Simulation summary

According to r2SCAN+rVV10, a ferroelectric Pca2_1 Hf0.5Zr0.5O2(001) film sandwiched between Ta-terminated TaN(111) electrodes under short-circuit conditions (8 cation planes thick, ordered alloy, rock-salt TaN strained to fit the film, abrupt single-domain model, polarization counted from cubic fluorite, polarized from bottom to top, with one O moved from the film's outermost layer into the electrode at the bottom interface, one per 79 Å², neutral cell) (remark: not checked against measurements; an electrode reconstructed; the defect is spread over several sites; an unfinished lab check has two electrodes in the wrong order) has an energy to move that O into the electrode of 0.59 eV.

According to PBEsol on r2SCAN+rVV10 geometries, a Pca2_1 Hf0.5Zr0.5O2(001) ferroelectric capacitor with Co-terminated CoSi2(001) electrodes under short-circuit boundary conditions (8 cation planes thick, ordered alloy, fluorite-type CoSi2 strained to fit the film, abrupt single-domain model, polarization counted from cubic fluorite, polarized from bottom to top, with one O moved from the film's outermost layer into the electrode at the bottom interface, one per 53 Å², neutral cell) (remark: not checked against measurements; the electrode is strained by up to 5.1%; an unfinished lab check has two electrodes in the wrong order) has an energy to move that O into the electrode of 2.52 eV.